## O4PRh (Pnma)
TASK results
calculated direct–fundamental bandgap difference (TASK): 0.14 eV

## BaPbS2 (P2_1/c)
HSE06 with spin-orbit coupling where it matters, averaged at 300 K, over all directions results
HSE06 mean hole effective mass mh*: 0.53 m₀

## Bi4NaS7 (P-3m1)
r²SCAN+rVV10 results
density ρ: 5.99 g/cm³
energy relative to competing phases: 95 meV atom⁻¹
atomization energy per atom: 3.22 eV per atom
density of states at the Fermi energy: 0.49 per eV per atom

## BCLi (P4/mbm)
r2SCAN meta-GGA results
V/N: 8.9 Å³/atom

## HNa7O4 (R3m)
r2SCAN meta-GGA results
formation enthalpy: -1.33 eV per atom

## LaO6Rh3 (C2/m)
HSE06 hybrid DFT results
calculated Eg: 3.38 eV

## I32InK24Mg3 (Fm-3m)
r²SCAN+rVV10 results
formation enthalpy: -1.54 eV per atom

## Al2Cu3NiTi2 (Pn-3m)
r2SCAN meta-GGA results
V/N: 13.1 Å³/atom